Calculated properties

* C15 TaV2 (Fd-3m), -2% uniaxial strain along [110]: mBEEF DOS within ~0.2 eV of E_F 1.387 states/eV per atom, strain-induced change in total energy 1.458 meV atom⁻¹, applied uniaxial stress (σ > 0 for tension) -2.293 GPa
* FrNbS2Se2Tl2 (Fmm2, #42): mBEEF CBM effective mass 0.85 m0
* L12 AlTi3: WC DOS within ~0.2 eV of E_F 1.012 states/eV per atom
* CdP2Si chalcopyrite, ε_[100] = +0.5%, uniaxial: DFT (LDA) mean atomic volume 20.4 Å³/atom
* Al7As3P2Sb2 (R3m, #160), -1.5% equibiaxial strain in (10-10): hybrid DFT (HSE06) calculated minimum direct band gap 1.182 eV, strain-induced change in total energy 5.090 meV atom⁻¹, avg. in-plane stress (+ = tension) -2.304 GPa
* GaMgPd2Sr (I-4m2, #119): DFT (r2SCAN) DOS within ~0.2 eV of E_F 0.441 states/eV per atom, direction-averaged Drude plasma frequency 5.282 eV, unscreened plasma energy in the basal plane 5.626 eV, intraband plasma frequency ω_p (E ∥ c) 4.516 eV, ρ_0λ averaged over transport directions 13.60 10⁻¹⁶ Ω m², ρ_0λ within the basal plane 11.98 10⁻¹⁶ Ω m²
* AgCNO (Cmcm, #63): HSE06+D3(BJ) calculated minimum direct band gap 3.681 eV
* Pb2ZnSnTe4 (P4mm): DFT (r2SCAN) lowest zone-center optical phonon frequency (negative if imaginary) -106.2 1/cm
* As2CaCoRu (I-4m2, #119): HSE12+SOC (remark: doubtful: it relaxed to a cell whose proportions differ from the given one's by over 8%) mean atomic volume 16.6 Å³/atom
* FeB-type TiSi (Pnma), +1.6% biaxial strain in the (100) plane: WC DOS within ~0.2 eV of E_F 0.319 states/eV per atom
* CoCuNi (I4mm, #107): DFT-PBEsol lowest zone-center optical phonon frequency (negative if imaginary) 168.5 1/cm
* VPt (Cmmm): HISS lowest zone-center optical phonon frequency (negative if imaginary) 16.48 1/cm